| formula | space group | method | result |
|---|---|---|---|
| brannerite-type MnV2O6 | C2/m | r2SCAN+rVV10 | bulk modulus 105 GPa |
| Ca18Ga17SbSe18S27 | P3m1 | vdW-DF-cx | net magnetic moment 0.00 μB per atom |